Calculated properties

* single Cl atom inserted into amorphous TiN, averaged over supercells, most stable site in each: DFT (r2SCAN) (remark: a most stable site has a host atom moved to another place, and a lower one may have been missed; a learned potential made the glass) first-neighbour distance of Cl 2.35 Å, first-shell coordination number of Cl 5.5
* single Cl atom inserted into amorphous TaC, averaged over supercells, most stable site in each: DFT (r2SCAN) (remark: a most stable site has a host atom moved to another place, and a lower one may have been missed; a learned potential made the glass) first-neighbour distance of Cl 2.53 Å, first-shell coordination number of Cl 6.3